First-principles data

[LDA] CaAu2 (Imma, #74), neutral N at an interstitial site (N_i), 24-atom cell, Ca-rich (remark: doubtful: it includes the strain energy of another functional's geometry): formation energy = 0.4 eV
[PBEsol] InGa5P4As2 (Cm, #8), neutral vacancy on the Ga sublattice (V_Ga) (site 3 of 5), 36-atom cell, from the pure elements (remark: doubtful): formation energy = 3.5 eV
[r2SCAN+rVV10] ZrNiCu4 (F-43m, #216), neutral Ni antisite on the Cu site (Ni_Cu), 24-atom cell, from the pure elements: formation energy = -0.1 eV
[PET-OMAD-S (machine-learned potential)] Sr4Zn3Ge (Pmm2, #25), neutral vacancy on the Ge sublattice (V_Ge), 32-atom cell, from the pure elements: formation energy = 1.6 eV
[HSE06+D3(BJ)] Zr3SeTe5 (P3m1, #156), neutral vacancy on the Zr sublattice (V_Zr) (site 3 of 3), 36-atom cell, from the pure elements (remark: doubtful: it includes the strain energy of another functional's geometry): formation energy = 6.3 eV
[r2SCAN] Pd3NiSi4 (Pm, #6), neutral vacancy on the Pd sublattice (V_Pd) (site 3 of 3), 32-atom cell, from the pure elements: formation energy = 2.0 eV
[PBEsol] ZrCoPt2 (I4/mmm, #139), neutral Zr antisite on the Pt site (Zr_Pt), 36-atom cell, from the pure elements: formation energy = 1.2 eV
[MS-B86bl] BiSb5Se3Te6 (P3m1, #156), neutral Se antisite on the Te site (Se_Te) (site 5 of 6), 45-atom cell, from the pure elements (remark: doubtful: it includes the strain energy of another functional's geometry): formation energy = -0.1 eV
[PBEsol] ordered CdS0.5Se0.5 (I2_12_12_1, #24), neutral vacancy on the S sublattice (V_S) (site 1 of 2), 32-atom cell, from the pure elements: formation energy = 2.8 eV
[r2SCAN] CuPtSb (F-43m, #216), neutral vacancy on the Cu sublattice (V_Cu), 24-atom cell, from the pure elements: formation energy = 0.2 eV
[PBEsol] SbAuF6 (P-1, #2), neutral vacancy on the Au sublattice (V_Au), 32-atom cell, from the pure elements: formation energy = -1.0 eV
[HSE06] Ca2Ga7Ge (P-4m2, #115), neutral vacancy on the Ga sublattice (V_Ga) (site 3 of 5), 30-atom cell, from the pure elements (remark: doubtful: it includes the strain energy of another functional's geometry): formation energy = 0.3 eV
[PBEsol] Sc5GaN6 (C2/m, #12), neutral vacancy on the Sc sublattice (V_Sc) (site 1 of 3), 36-atom cell, from the pure elements (remark: doubtful): formation energy = 9.4 eV
[r2SCAN+SOC] Sr2MgIn7 (P-4m2, #115), neutral Ar at an interstitial site (Ar_i), 30-atom cell, from the pure elements (remark: doubtful: it includes the strain energy of another functional's geometry): formation energy = 3.1 eV
[r2SCAN] Hf2TiNbSi8 (C222, #21), neutral Nb antisite on the Hf site (Nb_Hf), 36-atom cell, from the pure elements: formation energy = -0.2 eV
[r2SCAN] Ni4Cu3Al (Pmm2, #25), neutral Ni antisite on the Al site (Ni_Al), 32-atom cell, from the pure elements: formation energy = 0.9 eV